{"compound": "cubic Ru4Hf3Si", "space_group": "No. 229", "method": "DFT-HSE06", "remark": "doubtful: it includes the strain energy of another functional's geometry", "energy of mixing from RuSi and RuHf in the Pm-3m structure [meV/atom]": -3.754}